Computed values

- Zr6TeSSe10 in No. 1: TASK calculated band gap 0.9 eV
- BaAgSbSe3 in No. 11, (010) slab, 4.2 Å film: HISS+SOC calculated band gap 2.4 eV